compound & system & method & remark & result \\
\hline
amorphous SiO2 surface bearing 4.1 OH groups per nm² & reaction O-H* + Mo(NMe2)4 → O-Mo(NMe2)3* + HNMe2 (Mo(NMe2)4 = tetrakis(dimethylamido)molybdenum) at a full inhibitor layer of (dimethylamino)trimethylsilane (bound by SiMe3(NMe2) + H* → SiC3H9* + C2H7N; 2.8 per nm²), surface cell area 1.45 nm² & HSE06-D3(BJ)//r2SCAN+rVV10 & not checked against measurements; from a constrained structure, not a true saddle; one patch of a glass that a learned potential made; the slab has a lower form & ETS relative to the separated reactants 2.12 eV; activation barrier from the adsorbed state 2.70 eV \\
clean Ru(0001) & reaction Ru(tmm)(CO)3 → Ru(tmm)(CO)2* + CO* (Ru(tmm)(CO)3 = tricarbonyl(trimethylenemethane)ruthenium) at a full inhibitor layer of methanethiol (bound by MeSH → CH3S* + ½ H2; 6.3 per nm²), less one molecule per cell,, surface cell area 1.57 nm² & optB88-vdW//r2SCAN+rVV10 & not checked against measurements; the inhibitors move aside, over an unknown barrier; the top may be a constrained point on the way into the layer & ETS relative to the separated reactants 0.77 eV; inhibitor-induced shift in transition-state energy (inhibited minus uninhibited surface, each at its best site) 3.92 eV \\
β-Si3N4(0001) surface terminated with 6.0 OH nm⁻² and 6.0 NH nm⁻² & reaction O-H* + Ru(tmm)(CO)3 → O-Ru(CO)3(tmm·H)* (Ru(tmm)(CO)3 = tricarbonyl(trimethylenemethane)ruthenium) at a full inhibitor layer of (dimethylamino)trimethylsilane (bound by SiMe3(NMe2) + H* → SiC3H9* + C2H7N; 2.0 per nm²), less one molecule per cell,, surface cell area 1.50 nm² & rev-vdW-DF2//r2SCAN+rVV10 & not checked against measurements; the slab has a lower form & ETS relative to the separated reactants 0.77 eV; activation barrier from the adsorbed state 1.34 eV; inhibitor-induced shift in transition-state energy (inhibited minus uninhibited surface, each at its best site) -0.09 eV; ΔE_rxn (separated reactants → adsorbed products) -0.42 eV \\
clean W(110) & reaction HfCp(NMe2)3 → Hf(C5H5)(NMe2)2* + NMe2* (HfCp(NMe2)3 = (cyclopentadienyl)tris(dimethylamido)hafnium) at a full inhibitor layer of pyridine (bound by pyridine → C5H4N* + ½ H2; 4.7 per nm²), less one molecule per cell,, surface cell area 1.48 nm² & rev-vdW-DF2//r2SCAN+rVV10 & not checked against measurements; a structure isn't fully relaxed; from a constrained structure, not a true saddle; the inhibitors move aside, over an unknown barrier & ETS relative to the separated reactants 2.40 eV; activation barrier from the adsorbed state 3.36 eV; inhibitor-induced shift in transition-state energy (inhibited minus uninhibited surface, each at its best site) 4.78 eV \\
amorphous HfO2 with 6.7 OH per nm² & reaction O-H* + Ru(EtCp)2 → O-Ru(EtCp)* + EtCpH (Ru(EtCp)2 = bis(ethylcyclopentadienyl)ruthenium) at a full inhibitor layer of butanethiol (bound by BuSH + OH* → C4H9S* + H2O; 3.3 per nm²), less one molecule per cell,, 1.19 nm² cell & r2SCAN+rVV10 & not checked against measurements; a lower path may exist; one patch of a glass that a learned potential made & ETS relative to the separated reactants 1.22 eV; activation barrier from the adsorbed state 2.27 eV; inhibitor-induced shift in transition-state energy (inhibited minus uninhibited surface, each at its best site) 0.55 eV \\
amorphous Al2O3 surface bearing 7.2 OH groups per nm² & reaction [C5H7O2]* + AlMe2(OiPr) → Me* + [C5H7O2]AlMe(OiPr)* (AlMe2(OiPr) = isopropoxodimethylaluminium) at a full inhibitor layer of acetylacetone (enol) (bound by Hacac + OH* → C5H7O2* + H2O; 3.6 per nm²), surface cell area 1.11 nm² & optB88-vdW//r2SCAN+rVV10 & not checked against measurements; a higher saddle may lie on the way; an unconfirmed saddle; one patch of a glass that a learned potential made; the slab has a lower form & ETS relative to the separated reactants 0.57 eV; activation barrier from the adsorbed state 2.30 eV \\